{"formula": "ordered CuS0.5Te0.5", "sg": "#99", "case": "isolated sheet, 3L", "xc": "PBE+D3(BJ)", "mean nearest-neighbour distance [Å]": 2.373, "thickness between the outermost atoms [Å]": 14.20, "mean interlayer spacing ⟨d⟩ [Å]": 5.467}
{"formula": "ordered Ta0.5Nb0.5C", "sg": "#166", "case": "(010) slab, 7.9 Å thin film", "xc": "PBEsol", "mean nearest-neighbour distance [Å]": 2.140, "z_max − z_min of the slab's atomic positions [Å]": 6.293, "shortest interatomic distance [Å]": 2.070}
{"formula": "VSi2", "case": "film with its surfaces parallel to the (0001) planes, ~11 Å thick, outermost V replaced by Nb", "xc": "PBEsol", "remark": "doubtful", "mean nearest-neighbour distance [Å]": 2.499, "thickness between the outermost atoms [Å]": 8.600, "shortest interatomic distance between a substituted site and the remainder of the film [Å]": 2.551}
{"formula": "BiInS3", "sg": "#11", "case": "(010) slab, 3.9 Å thin film", "xc": "PBEsol", "mean nearest-neighbour distance [Å]": 2.485, "z_max − z_min of the slab's atomic positions [Å]": 2.881, "shortest interatomic distance [Å]": 2.440}
{"formula": "Ga5As4Sb", "sg": "Cm", "case": "(010) surface, 6.1 Å film", "xc": "PBEsol", "mean nearest-neighbour distance [Å]": 2.465, "z_max − z_min of the slab's atomic positions [Å]": 4.850, "shortest interatomic distance [Å]": 2.425}
{"formula": "K3Cl2Br", "sg": "#71", "case": "(001) slab, 13.8 Å thin film", "xc": "PBE", "mean nearest-neighbour distance [Å]": 3.157, "z_max − z_min of the slab's atomic positions [Å]": 11.35, "shortest interatomic distance [Å]": 3.130}
{"formula": "ordered In0.5Ga0.5P", "sg": "#156", "case": "(11-20) slab, 8.0 Å thin film", "xc": "r2SCAN", "mean nearest-neighbour distance [Å]": 2.379, "z_max − z_min of the slab's atomic positions [Å]": 6.661, "shortest interatomic distance [Å]": 2.300}
{"formula": "ZrSnSe2Te2", "sg": "#6", "case": "isolated sheet, 1-layer-thick film", "xc": "PBE+D3(BJ)", "mean nearest-neighbour distance [Å]": 2.756, "thickness between the outermost atoms [Å]": 3.461, "unit-cell parameter a [Å]": 3.842, "b-axis length [Å]": 6.956}
{"formula": "CoNiSi4", "sg": "#123", "case": "(101) slab, 12.4 Å thin film", "xc": "PBE", "mean nearest-neighbour distance [Å]": 2.306, "z_max − z_min of the slab's atomic positions [Å]": 10.72, "shortest interatomic distance [Å]": 2.272}
{"formula": "bronze-phase TiO2", "case": "(100) slab, 11.6 Å thin film", "xc": "LDA", "mean nearest-neighbour distance [Å]": 1.829, "z_max − z_min of the slab's atomic positions [Å]": 10.03, "shortest interatomic distance [Å]": 1.726}
{"formula": "hexagonal close-packed Ni", "case": "(0001) slab, 4.0 Å thin film", "xc": "LDA", "mean nearest-neighbour distance [Å]": 2.383, "z_max − z_min of the slab's atomic positions [Å]": 1.931, "shortest interatomic distance [Å]": 2.383}
{"formula": "zinc-blende AlAs", "sg": "F-43m", "case": "(110) surface, 4.0 Å film", "xc": "r2SCAN", "mean nearest-neighbour distance [Å]": 2.383, "z_max − z_min of the slab's atomic positions [Å]": 2.426, "shortest interatomic distance [Å]": 2.383}